Calculated properties

Task: estimate the r2SCAN+rVV10 result for an unsaturated bond on a Si atom bonded to three other Si atoms, close to the interface of HfO2 on Si(001) (0.7 Å into the Si from interface 2, the lower (001) face of Si against HfO2, total charge 0, reaction: Si-H + H2O → Si-OH + H2) (remark: one path at one site in one model; an end point may not be fully relaxed; the path dips below its end; not checked against measurements).
Answer: ΔE = E_final − E_initial -0.77 eV

Q: What does HSE06 on r2SCAN geometries give for an In atom (bonded to 6 O at 2.08 to 2.52 Å) in a-InZnO (In:Zn = 1:5) (melt-quench model no. 5, without defects) (remark: such values missed their lab check, which had only other elements; a learned potential made the glass)?
A: The ¹¹⁵In quadrupolar coupling constant C_Q is -196 MHz.

Q: What does r2SCAN give for a Ga atom (bonded to 5 O; 3.85 Å from the defect) at an O vacancy (charge +2; the missing O was bonded to 2 In and 1 Zn; nearest metals In at 2.3 Å, Zn at 2.6 Å, Zn at 2.8 Å, In at 2.9 Å and Zn at 3.2 Å) in amorphous 2:1:2 indium-gallium-zinc oxide (remark: such values missed their lab check; a learned potential made the glass)?
A: The ⁷¹Ga NMR quadrupolar coupling parameter C_Q is -18.5 MHz and the quadrupolar asymmetry parameter η_Q is 0.13.

Task: estimate the optB88-vdW//rev-vdW-DF2 result for the surface reaction Mo((CH3)3CN)2Cl2(a) → Mo((CH3)3CN)2Cl(a) + Cl(a) on Mo(110) with a preadsorbed B density of 24.0 nm⁻² (in-plane cell area 1.75 nm²) (remark: the same calculation in rev-vdW-DF2 missed its lab check on clean surfaces' barriers; the barrier may be far too high, as the path may not begin at the reactant's lowest pose; the search may have missed a lower arrangement of the layer; no saddle was found on the path).
Answer: highest energy on the proposed pathway, relative to the vapour-phase reactant -2.45 eV

Q: What does optB88-vdW//rev-vdW-DF2 give for TaI5 adsorbed on the Si-terminated TaSi2(10-12) surface precovered with 11.8 Si atoms/nm² (in-plane cell area 1.53 nm²) (remark: the same calculation in rev-vdW-DF2 missed its lab check on clean surfaces; an adsorbed state may be short-lived; the clean surface was searched harder than the layer)?
A: The change in E_ads with respect to the pristine surface (positive = less strongly bound) is 0.54 eV.

Q: What does harmonic transition-state theory on optB88-vdW//rev-vdW-DF2 give for the reaction ZrF3* → ZrF2* + F* on Al-terminated D023-ZrAl3(110) (remark: the same calculation in rev-vdW-DF2 missed its lab check on barriers)?
A: The log₁₀ of the forward rate constant k_f (s⁻¹) at 200 °C is 5.8, the log₁₀ of the forward rate constant k_f (s⁻¹) at 300 °C is 7.1, the log₁₀ of the forward rate constant k_f (s⁻¹) at 400 °C is 8.0 and the log10 k_b (s⁻¹ per site, unit coverages) at 300 °C is 6.9.

Q: What does r2SCAN+rVV10 give for the band of the wag of SiH2 bonded to C and Si (mixed with the rock of CH3 bonded to Si; Si-C stretch of CH3 bonded to Si; one mode per cell) at the reacting site after the step SiH3CH3(g) → SiH2CH3* + H* (at an adatom and the nearest rest atom (bare Si and bare Si)) on clean Si(111)-2 × 2 bearing adatoms (in-plane cell area of 1.5 nm²) (remark: not checked against measurements; the product may have lower forms)?
A: The integrated IR absorption intensity per cell, polarised along the surface normal is 4.2 km/mol.

Q: What does r2SCAN-D4//ωB97X-D3(BJ) give for the product complex (PC) for the abstraction Ti(CH3)Cl3(g) + NH2(g) → Ti(CH2)Cl3(g) + NH3(g) (spin-1/2 state) (remark: not checked against measurements)?
A: The enthalpy change from the free reactants at 298 K is -93.8 kJ mol⁻¹.

Task: estimate the r2SCAN result for an O atom (bonded to 3 In; 2.93 Å from the defect) at an O vacancy holding one H (charge -1; as H on metal; the missing O was bonded to 2 In and 1 Ga; nearest metals In at 1.6 Å, In at 2.1 Å, Ga at 2.4 Å, Zn at 3.6 Å and In at 3.9 Å) in amorphous 10:1:1 indium-gallium-zinc oxide (remark: not checked against measurements; a learned potential made the glass; it may ionize in a larger cell; metals trap two of the electrons, and in HSE06 such forms are almost never as stable as charge +1; without the cell's charged background, about 0.2 eV higher per unit of positive charge; with the core hole its sign may differ).
Answer: initial-state O 1s core-level shift (CLS) from the mean O binding energy in the defect-free film 0.09 eV and initial-state ΔBE(O 1s) vs. the same atom without the defect -0.01 eV

Task: estimate the HSE06 result for the Al_Si–Sc_Si pair in 4H-SiC (charge-state-specific ground-state geometry) (remark: not checked against measurements).
Answer: relaxation volume (charge state -1, electron reservoir at the VBM) 12.8 Å³, relaxation volume in charge state -1 with the Fermi level at the conduction band minimum 12.4 Å³, strain derivative of the defect formation energy, dE_f/dε, for biaxial tension in the (001) plane, q = -1, E_F at the VBM -372 meV/%, strain sensitivity of the defect formation energy under [100] uniaxial tensile stress, signed minimum over orientations (q = -1, Fermi level at VBM) -152 meV/% and upper limit over orientations of the formation energy vs. tensile strain slope, uniaxial stress along [100], charge -1, Fermi energy at the valence band edge -145 meV/%

Q: What does HSE06 on r2SCAN geometries give for an O atom (bonded to 1 Ga and 3 Zn; to 1 Ga and 2 Zn without the defect; 3.58 Å from the defect) at interstitial H (charge -1; as a hydroxyl; nearest metals Zn at 2.6 Å, Zn at 2.7 Å, In at 3.0 Å, Ga at 3.5 Å and In at 3.8 Å) in reduced-density amorphous InGaZnO4 (ρ = 4.75 g cm⁻³) (remark: such values missed their lab check; a learned potential made the glass; the structure isn't a minimum in HSE06; metals trap two of the electrons, and in HSE06 such forms are almost never as stable as charge +1; includes a lasting rearrangement of the glass)?
A: The nuclear quadrupole coupling constant C_Q of ¹⁷O is -3.59 MHz.

Q: What does ωB97M-V/SMD//B3LYP-D4 with no outer waters give for aqueous-phase [Co(C6H12NO4)(H2O)2]+ (distorted octahedral, quartet, ligand bound by 2 alcohol OH, 1 amine N and 1 carboxyl O, protonated at coordinated alcohol O ×2; ligand, in any protonation state: bicinate)?
A: The ε_HOMO is -9.247 eV, the ε_LUMO (orbital may be diffuse) is 0.611 eV, the ΔG_solv (implicit solvent) is -359.9 kJ mol⁻¹ and the electric dipole moment with respect to the center of mass is 15.08 D.

Q: What does HSE06 on r2SCAN geometries give for an O atom (bonded to 3 In; 3.08 Å from the defect) at an O vacancy with one H 4.4 Å away (charge +1; as H on metal; the missing O was bonded to 1 In and 2 Ga; the metals nearest to the vacant site are Ga at 2.1 Å, Ga at 2.5 Å, In at 2.7 Å, In at 3.1 Å and Ga at 3.2 Å) in a-InGaO (In:Ga = 2:1) (remark: such values missed their lab check; a learned potential made the glass)?
A: The nuclear quadrupole coupling constant C_Q of ¹⁷O is -2.44 MHz.

Task: estimate the HSE06 on r2SCAN geometries result for a Zn atom (bonded to 4 O at 1.94 to 2.12 Å) in amorphous 2:3:1 indium-gallium-zinc oxide (melt-quench model no. 6, without defects) (remark: such values missed their lab check; a learned potential made the glass).
Answer: ⁶⁷Zn NQCC (C_Q) 24.1 MHz

Task: estimate the transition-state theory on RPBE with r2SCAN+rVV10's prefactor result for one Ag adatom on strained W(110) (ε_xx = ε_yy = +3%) (remark: not checked against measurements).
Answer: site-to-site jump frequency per path along the easiest direction at 25 °C 8.2e+08 s⁻¹, site-to-site jump frequency per path along the easiest direction at 100 °C 3e+09 s⁻¹ and site-to-site jump frequency per path along the easiest direction at 250 °C 1.3e+10 s⁻¹

Task: estimate the r2SCAN result for In solute in tantalum carbide TaC in Fm-3m, No. 225 (rich limits from the elemental reference phases or the onset of spontaneous vacancy formation, neglecting secondary compound phases) (remark: not checked against measurements).
Answer: Ta-rich equilibrium activation enthalpy of interstitial diffusion, with its most stable site as the zero of energy 12.00 eV and C-rich equilibrium activation enthalpy of interstitial diffusion, with its most stable site as the zero of energy 12.63 eV

Q: What does ωB97M-V//ωB97X-D3(BJ) give for the gas-phase dissociation YCp2Br⁺ → YCpBr⁺ + Cp (remark: not checked against measurements)?
A: The 0 K dissociation energy is 1.99 eV.

Q: What does a mean-field microkinetic model on rev-vdW-DF2 (worse than guessing on published processes) give for thermal atomic layer deposition of Ru on Ru(10-11) using CpRu(CO)2Et and O2 (doses: 10 Pa for 2 s then 100 Pa for 10 s, with 5 s purges) (remark: this model missed its lab check; the model has no sink for the precursor's carbon, so any that stays limits growth; saturation is unsure, as dense layers rebuild the surface; self-limited growth)?
A: The net Ru atom uptake per ALD cycle at 200 °C is 2.0 atoms/nm², the net Ru atom uptake per ALD cycle at 300 °C is 3.1 atoms/nm² and the net Ru atom uptake per ALD cycle at 400 °C is 4.2 atoms/nm².

Task: estimate the r2SCAN+rVV10 result for a surface Al atom (bonded to 9 Al, and to N of the adsorbate; 0.2 Å above the adsorbate-free surface's top heavy atom; one of 2 alike) beside the adsorbed product of the step N2H4 → NH2* + NH2* (N2H4 dissociates at its N-N bond) on bare Al(111) (coverage 0.91 per nm²) (remark: the product may have lower forms).
Answer: shortest Al-Al bond distance 2.79 angstrom, max. Al-Al bond distance 2.97 angstrom and aluminum–nitrogen bond distance to the adsorbate 1.99 angstrom

Task: estimate the r2SCAN with a full core hole result for an O atom (neighbours Ga at 1.87 Å (which has 4 O), Ga at 1.89 Å (4 O), Ga at 1.92 Å (5 O)) in a-GaZnO (Ga:Zn = 2:1) (defect-free, melt-quenched sample 6, broadened by 1 eV, energy scale aligned to the experimental peak of ZnO) (remark: such values missed their lab check; a learned potential made the glass).
Answer: E_onset (O K-edge, σ = 0.25 Mb) 532.93 eV, center of gravity of the O K-edge absorption from 528 to 548 eV 538.71 eV, oxygen K-edge absorption peak energy (1st of 2 peaks) 534.6 eV and hν at the 2nd of 2 O K-edge absorption maxima 538.9 eV

Task: estimate the DLPNO-CCSD(T)/CBS//B3LYP-D4 plus ωB97M-V/SMD solvation result for the solution-phase reaction S(O)2(OH)(OOH) + SiH2(OH)(GeH3) → H2SO4 + SiH2(OH)(OGeH3) (solvent: water) (1 M undissociated species in pure water, implicit solvent only) (remark: checked against only a few measurements).
Answer: ΔG of reaction (25 °C) -488.1 kJ mol⁻¹

Q: What does r2SCAN with a full core hole give for the mean spectrum of 8 random O atoms in amorphous 1:1:2 indium-gallium-zinc oxide (defect-free, melt-quenched sample 8, broadened by 1 eV, energy scale aligned to the experimental peak of ZnO) (remark: not checked against measurements; a learned potential made the glass)?
A: The O K-edge absorption cross section at the 1st of 2 peaks is 0.85 Mb and the O K-edge absorption cross section at the 2nd of 2 peaks is 0.78 Mb.

Q: What does r2SCAN ΔSCF on r2SCAN+rVV10 geometries give for a surface O atom (bonded to Ir, and to Si of the adsorbate; 0.8 Å above the adsorbate-free surface's top heavy atom) beside intact adsorbed SiCl2 on (2×2)-O_fcc/Ir(111) at θ_O = 0.25 (adsorbate coverage of 0.98 per nm²) (remark: its lab check passed, but had no case like this; a bond of the surface opens)?
A: The O 1s core-level binding energy relative to E_F (calibrated against one experimental peak) is 529.13 eV.

Task: estimate the DD-RSH-CAM result for Fe_Si in Si2CN4 in Aea2, No. 41 (remark: less sure for a partly filled d or f shell; the carriers may be the host's own; a charge may not be stable; this method missed its lab check).
Answer: (+2/+1) defect level above the top of the valence band 0.42 eV and (+2/+1) defect level below the bottom of the conduction band 7.03 eV